[r²SCAN+D4] In2GaAlO6 (Cm) (remark: doubtful: the cell and its end members may not have kept one structure): energy of mixing from Ga3AlO6 and In3AlO6 in the Cm structure = 16.65 meV/atom